DFT results

Calculations on sulfur at the phosphorus position in InP (indium monophosphide) (q = +1, n_def = 1 × 10²⁰ cm⁻³, no scattering by free carriers) with HSE06 (partly with r2SCAN force constants) + T-matrix and Boltzmann transport (remark: the same calculation in r2SCAN missed its lab check on dopants that give free carriers; the defect's scattering is probably a little low) yield a reduction of the lattice thermal conductivity at 300 K of 30 % and an added thermal resistivity at 300 K of 5.9 m K/kW.
Calculations on tin at the aluminum position in AlN (aluminium nitride) (defect charge +1, conc. 1E20 cm-3, w/o free-carrier scattering, directional avg.) with PBEsol (partly with r2SCAN force constants) + T-matrix and Boltzmann transport (remark: the same calculation in r2SCAN missed its lab check on dopants that give free carriers; the defect's scattering is probably a little low) yield a reduction of the lattice thermal conductivity at 300 K of 60 % and an added thermal resistivity at 300 K of 4.8 m K/kW.
With HSE06 (partly with r2SCAN force constants) + T-matrix and Boltzmann transport, we obtain for a nitrogen substitutional in Ge (germanium) (q = -1, n_def = 1 × 10²⁰ cm⁻³, no scattering by free carriers) (remark: the same calculation in r2SCAN missed its lab check on dopants that give free carriers; from a small supercell, whose images affect the defect strongly; the force constants are rough) a reduction of the lattice thermal conductivity at 300 K of 32 % and an added thermal resistivity at 300 K of 7.0 m K/kW.
With r2SCAN + T-matrix and Boltzmann transport, we obtain for B on Mg's site in MgO (space group Fm-3m) (charge +1, B relaxed off the site, no free-carrier scattering, 1e20 defects/cm³) (remark: this method missed its lab check on dopants that give free carriers; the defect's scattering is probably a little low) a reduction of the lattice thermal conductivity at 300 K of 25 % and an added thermal resistivity at 300 K of 6.2 m K/kW.
With PBEsol (partly with r2SCAN force constants) + T-matrix and Boltzmann transport, we obtain for tellurium at the carbon position in 4H-carborundum (space group P63mc, hexagonal) (4H phase, k-type C position, uncharged, defect conc. 1E20/cm3, directional avg.) (remark: the same calculation in r2SCAN missed its lab check; from a small supercell, whose images affect the defect strongly) a reduction of the lattice thermal conductivity at 300 K of 71 % and an added thermal resistivity at 300 K of 5.7 m K/kW.
Calculations on a titanium substitutional in Si (elemental silicon) (charge q = 0, n_def = 1×10²⁰ cm⁻³) with HSE06 (partly with r2SCAN force constants) + T-matrix and Boltzmann transport (remark: the same calculation in r2SCAN missed its lab check; from a small supercell, whose images affect the defect strongly) yield a reduction of the lattice thermal conductivity at 300 K of 55 % and an added thermal resistivity at 300 K of 7.1 m K/kW.
With HSE06 (partly with r2SCAN force constants) + T-matrix and Boltzmann transport, we obtain for selenium at the oxygen position in beta-gallium sesquioxide (O_3c site (2 oct. Ga nearest neighbors), charge-neutral, defect conc. 1E20/cm³, directional avg.) (remark: the same calculation in r2SCAN missed its lab check; probably a little high, from the phonon mesh) a reduction of the lattice thermal conductivity at 300 K of 12 % and an added thermal resistivity at 300 K of 8.6 m K/kW.
Calculations on gold at the silicon position in beta-trisilicon tetranitride (space group P63/m, hexagonal) (charge state -3, off-center Au, free-carrier scattering neglected, defect concentration 1×10²⁰ cm⁻³, directionally averaged) with HSE06 (partly with r2SCAN force constants) + T-matrix and Boltzmann transport (remark: the same calculation in r2SCAN missed its lab check on dopants that give free carriers; the defect's scattering is probably a little low; this method makes the pure crystal's conductivity far too high; a defect's relative effect may be much too large) yield a reduction of the lattice thermal conductivity at 300 K of 79 %.
Calculations on Cu on Al's site in zinc-blende AlAs (space group F-43m) (charge -2, no free-carrier scattering, 1e20 defects/cm³) with HSE06 (partly with r2SCAN force constants) + T-matrix and Boltzmann transport (remark: the same calculation in r2SCAN missed its lab check on dopants that give free carriers; the defect's scattering is probably a little low) yield a reduction of the lattice thermal conductivity at 300 K of 59 % and an added thermal resistivity at 300 K of 14 m K/kW.
Calculations on interstitial H in C (space group Fd-3m) (charge -1, no free-carrier scattering, 1e20 defects/cm³) with r2SCAN + T-matrix and Boltzmann transport (remark: this method missed its lab check on dopants that give free carriers) yield a reduction of the lattice thermal conductivity at 300 K of 54 % and an added thermal resistivity at 300 K of 0.50 m K/kW.
With PBEsol (partly with r2SCAN force constants) + T-matrix and Boltzmann transport, we obtain for palladium at the germanium position in zinc-blende GeSi (ordered structure, neutral charge state, defect concentration 1×10²⁰ cm⁻³) (remark: the same calculation in r2SCAN missed its lab check; rough, as its electronic state depends on the k-points; the real, disordered material conducts heat much less well; the force constants are rough) a reduction of the lattice thermal conductivity at 300 K of 78 % and an added thermal resistivity at 300 K of 33 m K/kW.
With PBEsol (partly with r2SCAN force constants) + T-matrix and Boltzmann transport, we obtain for hydrogen at an interstitial site in BN (boron nitride) (space group F-43m, cubic) (q = +1, n_def = 1 × 10²⁰ cm⁻³, no scattering by free carriers) (remark: the same calculation in r2SCAN missed its lab check on dopants that give free carriers; the defect's scattering is probably a little low; from a small supercell, whose images affect the defect strongly; rough, as an atom is too loosely held to be harmonic) a reduction of the lattice thermal conductivity at 300 K of 46 % and an added thermal resistivity at 300 K of 0.98 m K/kW.
With r2SCAN + T-matrix and Boltzmann transport, we obtain for fluorine at the arsenic position in cubic boron monoarsenide (neutral, F relaxed off-center, defect concentration 1 × 10²⁰ cm⁻³) (remark: this method missed its lab check) a reduction of the lattice thermal conductivity at 300 K of 93 % and an added thermal resistivity at 300 K of 9.5 m K/kW.
Calculations on oxygen at an interstitial site in GaN (gallium mononitride) (defect charge +1, spin moment 1 μ_B, n_def = 1×10²⁰ cm⁻³, scattering by free carriers excluded, direction-averaged) with PBEsol (partly with r2SCAN force constants) + T-matrix and Boltzmann transport (remark: the same calculation in r2SCAN missed its lab check on dopants that give free carriers; the defect's scattering is probably a little low; leaves out scattering by the defect's spin or reorientation; from a small supercell, whose images affect the defect strongly) yield a reduction of the lattice thermal conductivity at 300 K of 46 % and an added thermal resistivity at 300 K of 3.8 m K/kW.
Calculations on phosphorus at the oxygen position in alpha-aluminum(III) oxide (defect conc. 1E20/cm³, zero charge, 1 unpaired e⁻, directional avg.) with HSE06 (partly with r2SCAN force constants) + T-matrix and Boltzmann transport (remark: the same calculation in r2SCAN missed its lab check; leaves out scattering by the defect's spin or reorientation) yield a reduction of the lattice thermal conductivity at 300 K of 25 % and an added thermal resistivity at 300 K of 8.7 m K/kW.
With r2SCAN + T-matrix and Boltzmann transport, we obtain for Se on O's site in ZnInGaO4 (space group R3m) (ordered model, (1 Ga + 3 Zn)-coordinated O site, neutral, 1e20 defects/cm³, averaged over directions) (remark: this method missed its lab check; the real, disordered material conducts heat much less well; probably a little high, from the phonon mesh) a reduction of the lattice thermal conductivity at 300 K of 22 % and an added thermal resistivity at 300 K of 11 m K/kW.
Calculations on yttrium at the aluminum position in zinc-blende aluminum monophosphide (charge q = 0, n_def = 1×10²⁰ cm⁻³) with PBEsol (partly with r2SCAN force constants) + T-matrix and Boltzmann transport (remark: the same calculation in r2SCAN missed its lab check; from a small supercell, whose images affect the defect strongly) yield a reduction of the lattice thermal conductivity at 300 K of 57 % and an added thermal resistivity at 300 K of 16 m K/kW.